{"compound": "InS", "space_group": "P-6m2", "system": "neutral In vacancy (site 1 of 2), under +3% of biaxial strain in the (0001) plane, 32-atom cell", "method": "PBE+D3(BJ)", "remark": "doubtful: the moment doesn't fit the electron count, so bands are partly filled on this k-mesh", "total spin moment per cell [Bohr magnetons]": 0.765, "maximum site-projected spin moment [Bohr magnetons]": 0.059}
{"compound": "SnSb2Te4", "system": "In substituting for Sn in a sheet, 1 in 4", "method": "DFT-PBE", "remark": "doubtful", "total spin moment per cell [Bohr magnetons]": 0.000, "maximum site-projected spin moment [Bohr magnetons]": 0.000}
{"compound": "Al3V3N8 (aluminum vanadium nitride)", "space_group": "R3", "system": "tin replacing aluminum, 1 out of 6", "method": "DFT-PBEsol", "remark": "doubtful: the moment doesn't fit the electron count, so bands are partly filled on this k-mesh", "total spin moment per cell [Bohr magnetons]": 0.851, "maximum site-projected spin moment [Bohr magnetons]": 0.189}
{"compound": "Rb2TeS", "space_group": "P3", "system": "Bi substituting for Te (site 3 of 3), 1 in 9", "method": "DFT-PBE", "total spin moment per cell [Bohr magnetons]": 1, "maximum site-projected spin moment [Bohr magnetons]": 0.150}
{"compound": "beta-trisilicon tetranitride", "system": "neutral nitrogen monovacancy (site 1 of 2), 42-atom supercell", "method": "DFT-PBE", "total spin moment per cell [Bohr magnetons]": 0.999, "maximum site-projected spin moment [Bohr magnetons]": 0.104}
{"compound": "2H-aluminum monophosphide", "system": "oxygen replacing phosphorus, 1 out of 18", "method": "RPBE", "remark": "doubtful", "total spin moment per cell [Bohr magnetons]": 0.272, "maximum site-projected spin moment [Bohr magnetons]": 0.030}
{"compound": "Cd5S3Se2", "space_group": "R3m", "system": "chlorine replacing sulfur (site 1 of 3), doped with 16.7% chlorine", "method": "DFT-r2SCAN", "remark": "doubtful", "total spin moment per cell [Bohr magnetons]": 0.167, "maximum site-projected spin moment [Bohr magnetons]": 0.042}
{"compound": "NaLiTa2O6", "space_group": "R3", "system": "Hf substituting for Ta (site 2 of 2), 1 in 8", "method": "DFT-PBE", "remark": "doubtful", "total spin moment per cell [Bohr magnetons]": 1}
{"compound": "wurtzite HgS", "space_group": "P63mc", "system": "Cu substituting for Hg, 1 in 18", "method": "DFT-PBE", "remark": "doubtful", "total spin moment per cell [Bohr magnetons]": 0.241, "maximum site-projected spin moment [Bohr magnetons]": 0.064}
{"compound": "Ge3Si3N8", "space_group": "Pm", "system": "neutral germanium monovacancy (site 3 of 3), 28-atom supercell", "method": "TPSS", "total spin moment per cell [Bohr magnetons]": 4, "maximum site-projected spin moment [Bohr magnetons]": 0.708}
{"compound": "WMoSe3Te", "space_group": "P3m1", "system": "neutral molybdenum monovacancy (next to 3 Se and 3 Te), 36-atom supercell", "method": "DFT (LDA)", "remark": "doubtful", "total spin moment per cell [Bohr magnetons]": 0.124, "maximum site-projected spin moment [Bohr magnetons]": 0.020}
{"compound": "Y2TaNbO8", "space_group": "C2", "system": "Zr substituting for Y (site 2 of 2), 1 in 4", "method": "DFT-PBE", "total spin moment per cell [Bohr magnetons]": 1, "maximum site-projected spin moment [Bohr magnetons]": 0.331}
{"compound": "AlInN2 (aluminum indium nitride)", "space_group": "R3m", "system": "carbon replacing nitrogen (next to 3 Al and 1 In), doped with 25% carbon", "method": "DFT-PBEsol", "remark": "doubtful", "total spin moment per cell [Bohr magnetons]": 0.162, "maximum site-projected spin moment [Bohr magnetons]": 0.090}
{"compound": "MgCd4ZnTe6", "space_group": "Cm", "system": "Sb substituting for Cd (site 4 of 4), 1 in 12", "method": "revPBE", "total spin moment per cell [Bohr magnetons]": 1, "maximum site-projected spin moment [Bohr magnetons]": 0.624}
{"compound": "Mg2BeZn2S5 (magnesium beryllium zinc sulfide)", "space_group": "R3m", "system": "antimony replacing sulfur (next to 1 Be and 3 Zn), 1 out of 20", "method": "DFT (LDA)", "remark": "doubtful: the moment doesn't fit the electron count, so bands are partly filled on this k-mesh", "total spin moment per cell [Bohr magnetons]": 0.554, "maximum site-projected spin moment [Bohr magnetons]": 0.245}
{"compound": "BaNiS2 (barium nickel sulfide)", "space_group": "P4/nmm", "system": "aluminum replacing nickel, doped with 12.5% aluminum", "method": "DFT-PBEsol", "remark": "doubtful", "total spin moment per cell [Bohr magnetons]": 0.931, "maximum site-projected spin moment [Bohr magnetons]": 0.166}
{"compound": "B2Te5", "space_group": "I4/m", "system": "germanium replacing boron, 1 out of 8", "method": "DFT-PBE", "remark": "doubtful: the moment doesn't fit the electron count, so bands are partly filled on this k-mesh", "total spin moment per cell [Bohr magnetons]": 0.632, "maximum site-projected spin moment [Bohr magnetons]": 0.052}
{"compound": "vacancy-ordered double perovskite rubidium hexachlorostannate(IV)", "system": "bismuth replacing tin, 1 out of 4", "method": "DFT-PBEsol", "total spin moment per cell [Bohr magnetons]": 0.995, "maximum site-projected spin moment [Bohr magnetons]": 0.129}
{"compound": "AlN (aluminium nitride)", "system": "germanium replacing aluminum, +2.4% (0001) epitaxial strain, dopant fraction 1/36", "method": "DFT (LDA)", "remark": "doubtful: the moment doesn't fit the electron count, so bands are partly filled on this k-mesh", "total spin moment per cell [Bohr magnetons]": 0.778, "maximum site-projected spin moment [Bohr magnetons]": 0.329}
{"compound": "C14 TaCo2", "system": "aluminum replacing cobalt (site 2 of 2), 1 out of 24", "method": "DFT-PBE", "remark": "doubtful", "total spin moment per cell [Bohr magnetons]": 6.46}
{"compound": "Ge4Te3Se", "system": "antimony replacing tellurium (site 2 of 2) in a sheet, doped with 8.33% antimony", "method": "DFT-PBEsol", "remark": "doubtful: the moment doesn't fit the electron count, so bands are partly filled on this k-mesh", "total spin moment per cell [Bohr magnetons]": 0.890, "maximum site-projected spin moment [Bohr magnetons]": 0.076}
{"compound": "NaCrSe2 (sodium chromium selenide)", "space_group": "R-3m", "system": "calcium replacing sodium, 1 out of 7", "method": "DFT-PBE", "total spin moment per cell [Bohr magnetons]": 22, "maximum site-projected spin moment [Bohr magnetons]": 3.166}
{"compound": "TiO2-II", "space_group": "Pbcn", "system": "N substituting for O, 1 in 16", "method": "DFT-PBEsol", "total spin moment per cell [Bohr magnetons]": 1, "maximum site-projected spin moment [Bohr magnetons]": 0.540}
{"compound": "wurtzite CdS", "space_group": "P63mc", "system": "Bi substituting for S, 1 in 18", "method": "RPBE", "total spin moment per cell [Bohr magnetons]": 1, "maximum site-projected spin moment [Bohr magnetons]": 0.489}